Calculated properties

According to ωB97M-V/SMD//B3LYP-D4 with no outer waters, [Zn(C7H6N2)(OH)(H2O)2]⁺ dissolved in water (tetrahedral, singlet, ligand bound by 1 ring N, protonated at ring N; ligand, in any protonation state: benzimidazole) has a Wiberg bond index between Zn and the ring N of the ligand of 0.20, a Wiberg bond order of the Zn–hydroxide bond of 0.27 and a Wiberg bond index (WBI) of the Zn–water bond of 0.11. According to ωB97M-V/SMD//B3LYP-D4 with no outer waters, [Zn(C3H4N2)(H2O)5]2+ in water (octahedral, singlet, ligand bound by 1 ring N, protonated at ring N; ligand, in any protonation state: imidazole) has a Wiberg bond index between Zn and the ring N of the ligand of 0.18, a lowest Zn–O(H2O) WBI of 0.10 and a maximum Zn–OH₂ Wiberg bond index of 0.11.